First-principles data

amorphous In2O3, In atom (bonded to 5 O; to 6 O without the defect; 2.56 Å from the defect) at interstitial H (charge -1; as a hydroxyl; nearest metals In at 2.6 Å, In at 2.6 Å, In at 2.8 Å, In at 2.9 Å and In at 3.0 Å) | r2SCAN meta-GGA (remark: not checked against measurements; a learned potential made the glass; it may ionize in a larger cell; metals trap two of the electrons, and in HSE06 such forms are almost never as stable as charge +1; includes a lasting rearrangement of the glass; without the cell's charged background, about 0.2 eV higher per unit of positive charge; with the core hole its sign may differ) | initial-state In 1s binding-energy shift (relative to its element's mean in the defect-free film) 0.21 eV | initial-state In 1s binding-energy shift (relative to the same atom without the defect) 0.27 eV
amorphous In-Ga-Zn-O (In:Ga:Zn = 10:1:1), In atom (bonded to 6 O; 3.60 Å from the defect) at an O vacancy holding one H (charge -1; as H on metal; the missing O was bonded to 2 In and 1 Ga; nearest metals Ga at 2.0 Å, In at 2.7 Å, In at 3.0 Å, In at 3.1 Å and In at 3.4 Å) | r2SCAN meta-GGA (remark: not checked against measurements; a learned potential made the glass; it may ionize in a larger cell; metals trap two of the electrons, and in HSE06 such forms are almost never as stable as charge +1; includes a lasting rearrangement of the glass; without the cell's charged background, about 0.2 eV higher per unit of positive charge; with the core hole its sign may differ) | initial-state In 1s binding-energy shift (relative to its element's mean in the defect-free film) 0.00 eV | initial-state In 1s binding-energy shift (relative to the same atom without the defect) 0.08 eV
amorphous InGaZnO₄ (a-InGaZnO₄), In atom (bonded to 5 O; 3.55 Å from the defect) at interstitial H (charge -1; as a hydroxyl; nearest metals Zn at 2.3 Å, Ga at 2.3 Å, In at 2.6 Å, Ga at 2.7 Å and Ga at 3.2 Å) | r2SCAN meta-GGA (remark: not checked against measurements; a learned potential made the glass; it may ionize in a larger cell; metals trap two of the electrons, and in HSE06 such forms are almost never as stable as charge +1; includes a lasting rearrangement of the glass; without the cell's charged background, about 0.2 eV higher per unit of positive charge; with the core hole its sign may differ) | initial-state In 1s binding-energy shift (relative to its element's mean in the defect-free film) 0.14 eV | initial-state In 1s binding-energy shift (relative to the same atom without the defect) -0.25 eV
amorphous In-Ga-Zn-O (In:Ga:Zn = 2:1:1), In atom (bonded to 4 O; 3.20 Å from the defect) at interstitial H (charge +1; as a hydroxyl; nearest metals Zn at 2.5 Å, In at 2.7 Å, In at 2.8 Å, In at 3.2 Å and In at 3.2 Å) | r2SCAN meta-GGA (remark: not checked against measurements; a learned potential made the glass; without the cell's charged background, about 0.2 eV higher per unit of positive charge; with the core hole its sign may differ) | initial-state In 1s binding-energy shift (relative to its element's mean in the defect-free film) 0.57 eV | initial-state In 1s binding-energy shift (relative to the same atom without the defect) 0.12 eV
amorphous In-Ga-Zn-O (In:Ga:Zn = 4:2:3), In atom (bonded to 6 O; 3.28 Å from the defect) at interstitial H (charge -1; as a hydroxyl; nearest metals In at 2.4 Å, In at 2.5 Å, Ga at 2.9 Å, Ga at 2.9 Å and In at 3.1 Å) | r2SCAN meta-GGA (remark: not checked against measurements; a learned potential made the glass; it may ionize in a larger cell; metals trap two of the electrons, and in HSE06 such forms are almost never as stable as charge +1; includes a lasting rearrangement of the glass; without the cell's charged background, about 0.2 eV higher per unit of positive charge; with the core hole its sign may differ) | initial-state In 1s binding-energy shift (relative to its element's mean in the defect-free film) 0.16 eV | initial-state In 1s binding-energy shift (relative to the same atom without the defect) 0.32 eV
amorphous In-Ga-Zn oxide (In:Ga:Zn = 5:1:3), In atom (bonded to 5 O; 2.47 Å from the defect) at an O vacancy holding one H (charge -1; as H on metal; the missing O was bonded to 3 In and 1 Zn; nearest metals In at 1.7 Å, Zn at 2.1 Å, In at 2.5 Å, In at 2.6 Å and In at 3.4 Å) | r2SCAN meta-GGA (remark: not checked against measurements; a learned potential made the glass; it may ionize in a larger cell; metals trap two of the electrons, and in HSE06 such forms are almost never as stable as charge +1; without the cell's charged background, about 0.2 eV higher per unit of positive charge; with the core hole its sign may differ) | initial-state In 1s binding-energy shift (relative to its element's mean in the defect-free film) -0.25 eV | initial-state In 1s binding-energy shift (relative to the same atom without the defect) -0.40 eV
amorphous In-Ga-O with In:Ga = 2:1, In atom (bonded to 6 O; 3.02 Å from the defect) at interstitial H (charge -1; as H on metal; nearest metals In at 1.8 Å, In at 2.2 Å, In at 2.5 Å, In at 3.0 Å and In at 3.2 Å) | r2SCAN meta-GGA (remark: not checked against measurements; a learned potential made the glass; usually not the lowest form at this charge; includes a lasting rearrangement of the glass; without the cell's charged background, about 0.2 eV higher per unit of positive charge; with the core hole its sign may differ) | initial-state In 1s binding-energy shift (relative to its element's mean in the defect-free film) -0.11 eV | initial-state In 1s binding-energy shift (relative to the same atom without the defect) 0.10 eV
amorphous In-Ga-Zn-O (In:Ga:Zn = 3:1:2), In atom (bonded to 6 O; 2.63 Å from the defect) at interstitial H (charge +1; as a hydroxyl; nearest metals Ga at 2.4 Å, In at 2.6 Å, In at 2.6 Å, Zn at 2.7 Å and In at 2.8 Å) | r2SCAN meta-GGA (remark: not checked against measurements; a learned potential made the glass; without the cell's charged background, about 0.2 eV higher per unit of positive charge; with the core hole its sign may differ) | initial-state In 1s binding-energy shift (relative to its element's mean in the defect-free film) -0.24 eV | initial-state In 1s binding-energy shift (relative to the same atom without the defect) 0.31 eV
amorphous In-Ga-Zn oxide (In:Ga:Zn = 4:1:1), In atom (with a share of the trapped electrons; neighbours O at 2.16, 2.23, 2.37 and 2.38 Å; nearest metal In at 2.97 Å; 3.39 Å from the defect) at interstitial H (charge -1; as a hydroxyl; nearest metals In at 2.4 Å, Zn at 2.6 Å, In at 2.8 Å, In at 2.8 Å and In at 3.1 Å) | r2SCAN meta-GGA (remark: not checked against measurements; a learned potential made the glass; metals trap two of the electrons, and in HSE06 such forms are almost never as stable as charge +1; includes a lasting rearrangement of the glass; without the cell's charged background, about 0.2 eV higher per unit of positive charge; with the core hole its sign may differ) | initial-state In 1s binding-energy shift (relative to its element's mean in the defect-free film) 0.36 eV | initial-state In 1s binding-energy shift (relative to the same atom without the defect) 0.32 eV
amorphous In-Ga-Zn-O (In:Ga:Zn = 5:1:6), In atom (bonded to 4 O; to 5 O without the defect; 2.54 Å from the defect) at an O vacancy holding one H (charge +1; as H on metal; the missing O was bonded to 2 In and 2 Zn; nearest metals Zn at 2.0 Å, In at 2.3 Å, Zn at 2.4 Å, In at 2.5 Å and Zn at 2.9 Å) | r2SCAN meta-GGA (remark: not checked against measurements; a learned potential made the glass; without the cell's charged background, about 0.2 eV higher per unit of positive charge; with the core hole its sign may differ) | initial-state In 1s binding-energy shift (relative to its element's mean in the defect-free film) 0.37 eV | initial-state In 1s binding-energy shift (relative to the same atom without the defect) 0.55 eV
amorphous In-Ga-Zn oxide (In:Ga:Zn = 2:1:2), In atom (bonded to 5 O; to 6 O without the defect; 3.61 Å from the defect) at an O vacancy (charge +2; the missing O was bonded to 2 In and 2 Zn; nearest metals Zn at 1.8 Å, In at 2.3 Å, Zn at 2.9 Å, In at 2.9 Å and Zn at 3.2 Å) | r2SCAN meta-GGA (remark: not checked against measurements; a learned potential made the glass; without the cell's charged background, about 0.2 eV higher per unit of positive charge; with the core hole its sign may differ) | initial-state In 1s binding-energy shift (relative to its element's mean in the defect-free film) 0.29 eV | initial-state In 1s binding-energy shift (relative to the same atom without the defect) 0.24 eV
amorphous In-Zn oxide (In:Zn = 1:2), In atom (bonded to 6 O; 3.81 Å from the defect) at an O vacancy (charge 0; the missing O was bonded to 1 In and 3 Zn; nearest metals In at 1.3 Å, Zn at 1.7 Å, Zn at 2.4 Å, Zn at 2.6 Å and Zn at 3.5 Å) | r2SCAN meta-GGA (remark: not checked against measurements; a learned potential made the glass; with the core hole its sign may differ) | initial-state In 1s binding-energy shift (relative to its element's mean in the defect-free film) 0.13 eV | initial-state In 1s binding-energy shift (relative to the same atom without the defect) 0.13 eV
amorphous In-Zn-O with In:Zn = 1:1, In atom (bonded to 5 O and 1 H; to 6 O without the defect; 2.44 Å from the defect) at an O vacancy holding one H (charge +1; as H on metal; the missing O was bonded to 3 In and 1 Zn; nearest metals In at 2.0 Å, In at 2.3 Å, In at 2.5 Å, Zn at 2.6 Å and Zn at 2.6 Å) | r2SCAN meta-GGA (remark: not checked against measurements; a learned potential made the glass; without the cell's charged background, about 0.2 eV higher per unit of positive charge; with the core hole its sign may differ) | initial-state In 1s binding-energy shift (relative to its element's mean in the defect-free film) 0.52 eV | initial-state In 1s binding-energy shift (relative to the same atom without the defect) 0.50 eV
amorphous In-Ga-Zn-O (In:Ga:Zn = 1:3:2), In atom (bonded to 5 O; 3.97 Å from the defect) at an O vacancy (charge +2; the missing O was bonded to 3 Ga; nearest metals Ga at 1.9 Å, Ga at 1.9 Å, Ga at 2.4 Å, Zn at 2.7 Å and Zn at 3.1 Å) | r2SCAN meta-GGA (remark: not checked against measurements; a learned potential made the glass; without the cell's charged background, about 0.2 eV higher per unit of positive charge; with the core hole its sign may differ) | initial-state In 1s binding-energy shift (relative to its element's mean in the defect-free film) 0.07 eV | initial-state In 1s binding-energy shift (relative to the same atom without the defect) 0.19 eV
amorphous In-Ga-Zn-O (In:Ga:Zn = 1:4:1), In atom (bonded to 6 O; 3.10 Å from the defect) at interstitial H (charge -1; as a hydroxyl; nearest metals Ga at 2.4 Å, Ga at 2.5 Å, Ga at 2.9 Å, In at 3.1 Å and Ga at 3.3 Å) | r2SCAN meta-GGA (remark: not checked against measurements; a learned potential made the glass; metals trap two of the electrons, and in HSE06 such forms are almost never as stable as charge +1; without the cell's charged background, about 0.2 eV higher per unit of positive charge; with the core hole its sign may differ) | initial-state In 1s binding-energy shift (relative to its element's mean in the defect-free film) -0.15 eV | initial-state In 1s binding-energy shift (relative to the same atom without the defect) 0.13 eV
amorphous In-Ga oxide (In:Ga = 3:1), In atom (bonded to 6 O; 3.85 Å from the defect) at an O vacancy holding one H (charge +1; as H on metal; the missing O was bonded to 2 In and 2 Ga; nearest metals Ga at 2.0 Å, In at 2.1 Å, Ga at 2.3 Å, In at 2.7 Å and Ga at 3.3 Å) | r2SCAN meta-GGA (remark: not checked against measurements; a learned potential made the glass; without the cell's charged background, about 0.2 eV higher per unit of positive charge; with the core hole its sign may differ) | initial-state In 1s binding-energy shift (relative to its element's mean in the defect-free film) -0.30 eV | initial-state In 1s binding-energy shift (relative to the same atom without the defect) -0.01 eV
amorphous In-Ga-O with In:Ga = 1:2, In atom (bonded to 6 O; 2.59 Å from the defect) at interstitial H (charge +1; as a hydroxyl; nearest metals Ga at 2.5 Å, In at 2.6 Å, In at 2.6 Å, In at 2.9 Å and In at 2.9 Å) | r2SCAN meta-GGA (remark: not checked against measurements; a learned potential made the glass; includes a lasting rearrangement of the glass; without the cell's charged background, about 0.2 eV higher per unit of positive charge; with the core hole its sign may differ) | initial-state In 1s binding-energy shift (relative to its element's mean in the defect-free film) 0.57 eV | initial-state In 1s binding-energy shift (relative to the same atom without the defect) 0.21 eV
amorphous In-Ga-Zn-O (In:Ga:Zn = 2:1:3), In atom (bonded to 5 O; to 6 O without the defect; 2.38 Å from the defect) at an O vacancy (charge +2; the missing O was bonded to 1 In and 2 Zn; nearest metals Zn at 2.2 Å, Zn at 2.3 Å, In at 2.4 Å, Zn at 3.1 Å and In at 3.1 Å) | r2SCAN meta-GGA (remark: not checked against measurements; a learned potential made the glass; without the cell's charged background, about 0.2 eV higher per unit of positive charge; with the core hole its sign may differ) | initial-state In 1s binding-energy shift (relative to its element's mean in the defect-free film) 0.52 eV | initial-state In 1s binding-energy shift (relative to the same atom without the defect) 0.24 eV
amorphous In-Ga-Zn oxide (In:Ga:Zn = 1:1:4), In atom (bonded to 4 O; to 5 O without the defect; 2.50 Å from the defect) at an O vacancy holding one H (charge +1; as H on metal; the missing O was bonded to 1 In, 1 Ga and 2 Zn; nearest metals Ga at 1.9 Å, Zn at 2.0 Å, In at 2.5 Å, Zn at 2.6 Å and Zn at 3.3 Å) | r2SCAN meta-GGA (remark: not checked against measurements; a learned potential made the glass; without the cell's charged background, about 0.2 eV higher per unit of positive charge; with the core hole its sign may differ) | initial-state In 1s binding-energy shift (relative to its element's mean in the defect-free film) 0.09 eV | initial-state In 1s binding-energy shift (relative to the same atom without the defect) 0.37 eV
amorphous In-Ga-Zn-O (In:Ga:Zn = 3:1:1), In atom (with a share of the trapped electrons; neighbours O at 2.10, 2.16, 2.16, 2.18 and 2.52 Å; nearest metal Ga at 3.19 Å; 2.14 Å from the defect) at an O vacancy (charge 0; the missing O was bonded to 3 In and 1 Ga; nearest metals In at 2.1 Å, In at 2.1 Å, Ga at 2.2 Å, In at 2.4 Å and In at 2.6 Å) | r2SCAN meta-GGA (remark: not checked against measurements; a learned potential made the glass; it may ionize in a larger cell; with the core hole its sign may differ) | initial-state In 1s binding-energy shift (relative to its element's mean in the defect-free film) 0.23 eV | initial-state In 1s binding-energy shift (relative to the same atom without the defect) 0.39 eV
amorphous In-Zn-O with In:Zn = 1:3, In atom (bonded to 6 O; 3.31 Å from the defect) at interstitial H (charge -1; as H on metal; nearest metals Zn at 1.6 Å, Zn at 1.7 Å, Zn at 2.6 Å, Zn at 2.6 Å and Zn at 2.8 Å) | r2SCAN meta-GGA (remark: not checked against measurements; a learned potential made the glass; usually not the lowest form at this charge; includes a lasting rearrangement of the glass; without the cell's charged background, about 0.2 eV higher per unit of positive charge; with the core hole its sign may differ) | initial-state In 1s binding-energy shift (relative to its element's mean in the defect-free film) -0.18 eV | initial-state In 1s binding-energy shift (relative to the same atom without the defect) 0.17 eV